- ThAu2Si2 (I4/mmm): r2SCAN crystallographic density Dx 11.83 g cm⁻³, E_compound − E_competing phases 2 meV/atom, cohesive energy of the solid 5.00 eV/atom, DOS(EF) 0.30 per eV per atom
- tetragonal titanium tantalum antimonide Ti2TaSb2 (P4/mbm, no. 127): r2SCAN crystallographic density Dx 8.94 g cm⁻³, E_compound − E_competing phases 233 meV/atom, cohesive energy of the solid 4.72 eV/atom, DOS(EF) 0.66 per eV per atom
- monoclinic intermetallic Ba2Rh2Sn (C2/c, no. 15): r2SCAN+rVV10 crystallographic density Dx 7.62 g cm⁻³, E_compound − E_competing phases 3 meV/atom, cohesive energy of the solid 4.42 eV/atom, DOS(EF) 0.59 per eV per atom
- orthorhombic LiGa3P2Se2 (Fmm2, no. 42): r2SCAN crystallographic density Dx 4.17 g cm⁻³, cohesive energy of the solid 3.41 eV/atom
- monoclinic actinium palladium oxide Ac5Pd2O12 (C2/m, no. 12): r2SCAN crystallographic density Dx 8.07 g cm⁻³, E_compound − E_competing phases 14 meV/atom, cohesive energy of the solid 5.74 eV/atom
- orthorhombic intermetallic TiRh2 (Cmmm, no. 65): r2SCAN crystallographic density Dx 9.87 g cm⁻³, E_compound − E_competing phases 28 meV/atom, cohesive energy of the solid 5.95 eV/atom, DOS(EF) 0.67 per eV per atom
- sulvanite Cu3NbS4: r2SCAN crystallographic density Dx 4.14 g cm⁻³, E_compound − E_competing phases -59 meV/atom, cohesive energy of the solid 4.46 eV/atom
- orthorhombic CuAsTe (Pnma, no. 62): r2SCAN+rVV10 crystallographic density Dx 6.06 g cm⁻³, E_compound − E_competing phases -7 meV/atom, cohesive energy of the solid 3.27 eV/atom, DOS(EF) 0.19 per eV per atom
- orthorhombic potassium copper telluride K2Cu2Te5 (Cmcm, no. 63): r2SCAN+rVV10 crystallographic density Dx 5.37 g cm⁻³, E_compound − E_competing phases 7 meV/atom, cohesive energy of the solid 3.02 eV/atom, DOS(EF) 0.07 per eV per atom
- orthorhombic SrAu2GeS4 (I222, no. 23): r2SCAN+rVV10 crystallographic density Dx 6.00 g cm⁻³, E_compound − E_competing phases 25 meV/atom, cohesive energy of the solid 4.04 eV/atom
- tetragonal strontium beryllium nitride SrBe2N2 (I4/mcm, no. 140): r2SCAN crystallographic density Dx 3.75 g cm⁻³, E_compound − E_competing phases -122 meV/atom, cohesive energy of the solid 5.02 eV/atom
- ZrNb2H6 (Immm): r2SCAN+rVV10 crystallographic density Dx 6.36 g cm⁻³, E_compound − E_competing phases 9 meV/atom, cohesive energy of the solid 4.13 eV/atom, DOS(EF) 0.26 per eV per atom